| compound | symmetry | case | functional | remark | result |
|---|---|---|---|---|---|
| PdPt5 | C2/m | - | hybrid DFT (HSE06) | - | density of electronic states g(E) within roughly 0.2 eV on either side of the Fermi level 1.292 states/eV per atom |
| Ta$_2$Te | P4/nmm, no. 129 | - | r²SCAN+D3(BJ) | - | density of electronic states g(E) within roughly 0.2 eV on either side of the Fermi level 0.701 states/eV per atom |
| CsZn4BiAs2 | P4/mmm, #123 | at 2 GPa | DFT (PBEsol) | - | volume per atom 23.2 Å3/atom |
| ordered HgSe$_{0.6}$Te$_{0.4}$ | R3m, no. 160 | - | DFT (r2SCAN) | without LO-TO splitting | highest Γ-point phonon frequency 169 cm⁻¹ |
| Ti$_3$PtS$_4$Se$_2$Te$_2$ | P1, no. 1 | - | PET-OMat-S+D3(BJ) (machine-learned potential) | - | volume per atom 20.5 Å3/atom |
| ordered In$_{0.5}$Al$_{0.5}$Sb | P3m1, no. 156 | -0.75% biaxial strain in the (0001) plane | PET-OMat-S (machine-learned potential) | - | volume per atom 32.9 Å3/atom |
| RbAu$_2$AsSe$_4$ | I222, no. 23 | at 1.5 GPa | WC | doubtful: it relaxed to a cell whose proportions differ from the given one's by over 8% | volume per atom 26.7 Å3/atom |
| rock-salt BaTe | Fm-3m | +3% biaxial strain in the (110) plane, other dimensions held | DFT (PBEsol) | - | minimum optical phonon frequency ω$_{min}$ at the Γ point (imaginary modes negative) 75.64 cm⁻¹ |